* LaAuCdAs$_{2}$ (P2/m): r²SCAN+rVV10 total magnetic moment per atom 0.00 μB per atom